Calculated properties

Q: What does r2SCAN+rVV10, from the optical spectrum give for Li2BaBi2 (space group I4/mmm)?
A: The plasma energy of the free electrons is 4.41 eV.

Q: What does r2SCAN+rVV10, from the optical spectrum give for K8OF3 (space group R-3m)?
A: The plasma energy of the free electrons is 2.51 eV.

Q: What does r2SCAN, from the optical spectrum give for Al2Au2Sr (space group P4/nmm)?
A: The plasma energy of the free electrons is 4.98 eV.

Task: estimate the r2SCAN, from the optical spectrum result for TaCaN2 (space group R-3m).
Answer: plasma energy of the free electrons 5.35 eV

Q: What does r2SCAN+rVV10, from the optical spectrum give for AcBiI (space group Cmcm)?
A: The plasma energy of the free electrons is 3.17 eV.

Q: What does PBEsol, from the optical spectrum give for Pb2TlSr (space group P4/mmm) (wavelength: 532, thickness: 10)?
A: The plasma energy of the free electrons is 6.35 eV.

Q: What does r2SCAN+rVV10, from the optical spectrum give for Cs2Pd3Bi3 (space group P-6m2) (wavelength: 633, thickness: 10)?
A: The plasma energy of the free electrons is 2.68 eV.

Task: estimate the r2SCAN+rVV10, from the optical spectrum result for ScBiSe2 (space group R-3m) (wavelength: 633, thickness: 10).
Answer: plasma energy of the free electrons 4.09 eV

Task: estimate the r2SCAN, from the optical spectrum result for Al9Rh2 (space group P2_1/c).
Answer: plasma energy of the free electrons 3.50 eV

Q: What does r2SCAN, from the optical spectrum give for InCdPt (space group F-43m)?
A: The plasma energy of the free electrons is 7.74 eV.

Task: estimate the r2SCAN, from the optical spectrum result for ZnAuCa (space group Pnma).
Answer: plasma energy of the free electrons 5.00 eV

Q: What does r2SCAN, from the optical spectrum give for Hf2Sc2N2S3 (space group R-3m) (wavelength: 633, thickness: 10)?
A: The plasma energy of the free electrons is 1.83 eV.

Task: estimate the PBEsol, from the optical spectrum result for PdPb (space group P63/mmc) (wavelength: 633, thickness: 10).
Answer: plasma energy of the free electrons 7.16 eV

Task: estimate the r2SCAN, from the optical spectrum result for Pt2TiLi (space group Fm-3m).
Answer: plasma energy of the free electrons 6.53 eV

Task: estimate the r2SCAN, from the optical spectrum result for NiCaNa3Ge (space group P4/nmm).
Answer: plasma energy of the free electrons 3.47 eV

Task: estimate the r2SCAN, from the optical spectrum result for niobium triselenide (space group P2_1/m) (wavelength: 633, thickness: 10).
Answer: plasma energy of the free electrons 4.71 eV

Q: What does r2SCAN+rVV10, from the optical spectrum give for Cu3Se2 (space group P-42_1m)?
A: The plasma energy of the free electrons is 2.24 eV.

Task: estimate the PBE, from the optical spectrum result for rock-salt SnSb (space group Fm-3m) (wavelength: 633, thickness: 10).
Answer: plasma energy of the free electrons 8.67 eV

Q: What does r2SCAN, from the optical spectrum give for TaHgS2 (space group Pbcm) (wavelength: 835, thickness: 10)?
A: The plasma energy of the free electrons is 3.35 eV.

Q: What does r2SCAN, from the optical spectrum give for TlSr2N (space group Cmcm) (wavelength: 633, thickness: 10)?
A: The plasma energy of the free electrons is 2.75 eV.

Q: What does PBEsol, from the optical spectrum give for PbTl2Sr (space group P4/mmm) (wavelength: 532, thickness: 10)?
A: The plasma energy of the free electrons is 6.94 eV.

Task: estimate the r2SCAN, from the optical spectrum result for PtMg2Si (space group P6_3/mmc).
Answer: plasma energy of the free electrons 4.62 eV

Q: What does PBEsol, from the optical spectrum give for BaPt2P2 (space group I4/mmm) (wavelength: 633, thickness: 10)?
A: The plasma energy of the free electrons is 4.93 eV.

Q: What does PBE, from the optical spectrum give for YAu2Sn (space group Fm-3m) (wavelength: 633, thickness: 10)?
A: The plasma energy of the free electrons is 6.42 eV.

Q: What does r2SCAN, from the optical spectrum give for Re2SrP2 (space group I4/mmm)?
A: The plasma energy of the free electrons is 4.78 eV.

Q: What does r2SCAN, from the optical spectrum give for Ir3TiB (space group Pm-3m)?
A: The plasma energy of the free electrons is 2.99 eV.

Q: What does PBEsol, from the optical spectrum give for Au2GaAl3 (space group Pn-3m) (wavelength: 633, thickness: 10)?
A: The plasma energy of the free electrons is 7.44 eV.

Q: What does r2SCAN, from the optical spectrum give for Mo3Y2Si4 (space group P2_1/c)?
A: The plasma energy of the free electrons is 1.60 eV.

Q: What does PBEsol, from the optical spectrum give for PdMg2Sb (space group Fm-3m) (wavelength: 633, thickness: 10)?
A: The plasma energy of the free electrons is 6.86 eV.

Q: What does PBEsol, from the optical spectrum give for CaCu3Zn2 (space group P6/mmm) (wavelength: 800, thickness: 10)?
A: The plasma energy of the free electrons is 6.92 eV.

Task: estimate the r2SCAN, from the optical spectrum result for Ag2LiGe (space group Fm-3m).
Answer: plasma energy of the free electrons 6.73 eV

Task: estimate the r2SCAN+rVV10, from the optical spectrum result for CoZr4P (space group P4/mcc).
Answer: plasma energy of the free electrons 2.76 eV